Computed values

Formula & Symmetry & Case & Method & Remark & Result \\
\hline
bare monoclinic-phase HfO$_{2}$ (-111) substrate & - & O atom (bonded to C, and to Hf of the surface) of intact adsorbed EtCOOH, surface coverage 0.76 nm⁻² & r²SCAN on r²SCAN+rVV10 geometries & at best metastable, as a reacted form is lower; a bond of the surface opens & Bader effective charge of oxygen in the ground state -1.28 e; Bader charge on O in the core-hole state, including the charge of the hole -0.73 e; core-hole-induced increase in the adsorbate's Bader electron count (overestimates CT) 0.32 \\
α-cristobalite SiO2(101) with 4.9 single silanols per nm² & - & surface O atom (bonded to H and Si, and to Al of the adsorbate; donating an H bond to Cl; 0.3 Å above the adsorbate-free surface's top heavy atom) beside intact adsorbed [AlMe2Cl]2, coverage 0.61 per nm² & r²SCAN on r²SCAN+rVV10 geometries & partly dissociated, with a bond stretched by over 18% & Bader effective charge of oxygen in the ground state -1.58 e; Bader charge on O in the core-hole state, including the charge of the hole -0.94 e \\
monoclinic ZrO2 & P21/c & Ga on Zr's site next to Ge on Zr's site, charge -3, atom: O with 1 Ga at 1.93 Å and 2 Zr at 2.13 to 2.16 Å, 1.9 Å from the defect & r2SCAN & - & ground-state partial charge on oxygen from Bader analysis -1.29 e; Bader charge difference Δq of O (defective minus pristine crystal) 0.07 e \\